DFT results

At the r2SCAN level, NiVTi (P4/nmm) (remark: With all its spins parallel, the crystal lies 4.8 meV per spin above this order in r2SCAN, which is far less than in the model. So its spins don't follow the model, and none of these values can be relied on) shows an average spin moment per V atom including induced moments of 0.67 μ_B. At the HSE06 level, C$_4$H$_{14}$N$_2$O$_7$S$_2$Zn (P$\bar{1}$) shows a calculated minimum vertical gap between the valence and conduction bands of 6.30 eV and a calculated E$_{gap}$ with SO coupling of 6.25 eV. According to r²SCAN+U, UCsF$_6$ (R$\bar{3}$) has an E_above_hull of 0.0 meV/atom and a theoretical density of 5.23 g/cc. At the r²SCAN shifted to the HSE06 gap + SOC level, ScSAt (Pmmn) shows a calculated onset–gap separation (E$_{onset}$ − E$_{gap}$) of 0.33 eV, a threshold energy for direct absorption of 10 per micrometer of 2.45 eV, a coefficient of direct absorption for 589 nm light of 1.5 per μm and a η$_{max}$ of an ideal 0.5 μm thick solar cell (direct transitions only) of 20.2 %.